orthorhombic Sn2BiBr (tin bismuth bromide) [#38], under 1.5 GPa / DFT-LDA (remark: doubtful: it relaxed to a cell whose proportions differ from the given one's by over 8%) / volume 28 Å³ per atom
cubic As2Pb2O7 [#227] / r2SCAN meta-GGA / volume 12 Å³ per atom